[LDA] Ta7Ni (Im-3m): average DOS within approximately ±0.2 eV of the Fermi level = 0.989 states/eV per atom
[vdW-DF-C09] Ti4PAsSb2 (P2/m, monoclinic): average DOS within approximately ±0.2 eV of the Fermi level = 0.654 states/eV per atom
[WC] L12 Pt3Ag (Pm-3m), -0.5% uniaxial strain along [110] (remark: doubtful): average DOS within approximately ±0.2 eV of the Fermi level = 0.944 states/eV per atom
[PBEsol] Y3CuSe6 (P-1, triclinic), +3% uniaxial strain parallel to [001]: average DOS within approximately ±0.2 eV of the Fermi level = 0.266 states/eV per atom, energy difference ΔE with respect to the unstrained lattice = 3.505 meV per atom, uniaxial stress (tension positive) = 1.274 GPa